Calculated properties

TiSe2O6 in P21/c, +0.8% biaxial strain in the (001) plane by DFT-LDA → calculated E_gap 2.40 eV
CaF₂ (calcium fluoride) in No. 136, +3.6% (001) biaxial strain by HSE06@PBE → calculated E_gap 8.83 eV; vs measured: unstrained CaF2 (Fm-3m): band gap = 11.6 eV (band edge from absorption shoulder above the 11.2 eV exciton peak, VUV optical spectroscopy)
MgPbSSe in No. 160 by GGA-PBE → calculated E_gap 1.80 eV
gadolinium lanthanum oxide (GdLaO₃) in No. 156 by HSE (remark: doubtful: the k-points may have missed a band edge, or a crossing of bands) → calculated E_gap 5.57 eV
LuYOsZn intermetallic in No. 216 by r²SCAN → calculated E_gap 0.00 eV
RuCoCuAl₃ intermetallic in No. 38, uniaxial strain ∥ [100]: +1.2% by GGA-PBE → calculated E_gap 0.00 eV
tantalum niobium tungsten carbide (TaNb₂W₃C₅) in No. 8, +1% (010) biaxial strain by GGA-PBE → calculated E_gap 0.00 eV
LaSiGeTaO8 in I-4m2 by HSE → calculated E_gap 4.62 eV